Calculated properties

Formula & System & Theory & Remark & Result \\
\hline
beta-Ga2O3 & Be_Ga-V_O complex, charge +1, at a 4-fold site of Ga and a 3-fold site of O, Cs symmetry, local vibrational mode: the 2nd highest of 2 & RPBE at r2SCAN's lattice & its lab check passed, but had no case like this & harmonic wavenumber 932 cm-1 \\
clean Ge(001) 2×1 & reaction SnCl2(g) → SnCl2* (addition to dangling bonds; the Sn atom bridges the two sites) at neighbouring atoms of two dimers in one row (bare Ge and bare Ge), cell cross-section 2.56 nm² parallel to the surface & rev-vdW-DF2//r2SCAN+rVV10 & r2SCAN+rVV10 missed its lab check on barriers; a barrierless path may exist; a lower path may exist; the saddle may be that of another motion & activation barrier (from the adsorbed state) 0.49 eV; transition-state energy (relative to the separated reactants) -1.32 eV \\